Task: estimate the r2SCAN+rVV10 result for one He atom in a-Sc2O3 (energetically preferred site in one glass model, centered 2.08 Å from the nearest atom of the unperturbed network, closest approach He–O at 2.51 Å, guest at rest) (remark: a learned potential made the glass; bonds of the glass change).
Answer: harmonic vibrational frequency of the guest's highest mode with the glass atoms frozen 360 cm^-1, 2nd highest harmonic vibrational wavenumber of the guest in the rigid glass 200 cm^-1 and harmonic vibrational frequency of the guest's 3rd highest mode with the glass atoms frozen 180 cm^-1

Task: estimate the rev-vdW-DF2 result for SiI3OCH(CH3)2 adsorbed on Si/Ti-terminated Ti5Si3(0001) (remark: the program warned about an electronic state; an adsorbate has partly split).
Answer: ΔZPE_ads -0.01 eV, net Bader charge of the adsorbate -1.12 e, Δφ on adsorption at 1.44 nm² per adsorbate 0.05 eV and ω_max of the adsorbate (harmonic) 3032 cm^-1